Simulation summary

Antisite disorder in RhAl (space group Pm-3m) (long-range order parameter 0.00, where 1 is ordered and 0 random) was studied in GGA-PBEsol (remark: the lattice partly rebuilt itself on relaxing; a cell changed shape, which a film might not allow; not fully relaxed), where its shortest Al–Al distance equals 2.50 Å, its minimum Al–Rh nearest-neighbor distance equals 2.30 Å and its shortest Rh–Rh distance equals 2.46 Å.

Within GGA-PBEsol, randomly distributed Ti vacancies in trititanium aluminide (space group P63/mmc, #194) (concentration 8% on the titanium sublattice, 6.2 per 100 sites overall) is found to have a shortest Al–Al distance of 3.39 Å, a minimum Al–Ti nearest-neighbor distance of 2.67 Å and a shortest Ti–Ti distance of 2.64 Å.

A random distribution of Al on the Ni sublattice of Ni5Al3 (space group Cmmm, #65) (concentration 10% on the nickel sublattice, 6.2 per 100 sites overall) was studied in GGA-PBEsol, where its shortest Al–Al distance equals 2.49 Å, its minimum Al–Ni nearest-neighbor distance equals 2.28 Å and its shortest Ni–Ni distance equals 2.43 Å.